Calculated properties

| crystal | system | theory | remark | electronic energy of the reactant complex relative to the separated reactants [kJ/mol] | electronic energy of the first transition state relative to the separated reactants (Si-F forms and H transfer) [kJ/mol] | electronic energy of the first intermediate relative to the separated reactants (adduct) [kJ/mol] | electronic energy of the second transition state relative to the separated reactants (H transfer) [kJ/mol] | electronic energy of the second intermediate relative to the separated reactants (adduct) [kJ/mol] | electronic energy of the third transition state relative to the separated reactants (Si-O breaks) [kJ/mol] |
|---|---|---|---|---|---|---|---|---|---|
| reaction of HF with Si(OH)F₂–OSiH₃ (model compound for SiO₂) that cleaves the Si–O linkage in aqueous solution | microsolvated by 2 extra waters, 1 mol/L etchant, associative route | ωB97M-V/SMD//B3LYP-D4 | this method missed its lab check | -30.5 | -21.9 | -48.7 | -30.3 | -33.2 | -29.9 |